Calculated properties

an N vacancy near the interface of SiO2 on the polar faces of GaN (1.3 Å into the GaN from interface 1, the Ga face, (0001), of GaN against SiO2) was studied in TASK (remark: one site in one model; shallow levels aren't counted; the defect moves or rebonds away from this site; includes a wider rearrangement of the stack; its rebonding leaves an atom further out short of a bond), where its stable charge with the Fermi level at the VBM of GaN equals 3 e and its stable charge with the Fermi level at the CBM of GaN equals -1 e.
an N-Ga3 dangling bond near the polar GaN/Si₃N₄ interfaces (1.0 Å deep in GaN, interface 2, N-face (0001̄) GaN/Si₃N₄) was studied in TASK (remark: one site in one model; shallow levels aren't counted), where its stable charge with the Fermi level at the VBM of GaN equals 0.00 e and its stable charge with the Fermi level at the CBM of GaN equals -1 e.
an interstitial H atom near the interface of Al₀.₂₅Ga₀.₇₅N strained in-plane to GaN(0001) (2.7 Å inside GaN from interface 1, where its (0001) Ga face meets Al₀.₂₅Ga₀.₇₅N, bonds to 1 N in charge state +1 and to 3 Ga in charge state -1) was studied in HSE06 (remark: one site in one model; shallow levels aren't counted; its depth differs with its charge), where its stable charge with the Fermi level at the VBM of GaN equals 1 e and its stable charge with the Fermi level at the CBM of GaN equals -1 e.
Within HSE06, an N dangling bond (backed by three Ga) with added F near the interface of Al2O3 on GaN(0001) (1.3 Å into the GaN from interface 2, the N face, (000-1), of GaN against Al2O3) (remark: one site in one model; shallow levels aren't counted; a lower structure may be missing; the passivant doesn't stay bonded at the defect; the defect moves or rebonds away from this site) is found to have a stable charge with the Fermi level at the VBM of GaN of 0.00 e and a stable charge with the Fermi level at the CBM of GaN of -2 e.